Simulation summary

| crystal | symmetry | theory | result |
|---|---|---|---|
| Nb2IrGa3 | P63/mmc | r²SCAN | electrons per atom (filled shells, Ga 4p) 2.3; band centre from the Fermi level (filled shells, Ga 4p) -4.30 eV |
| rhombohedral CaPb3Br8 | #166 | HSE06 | calculated band gap 3.72 eV |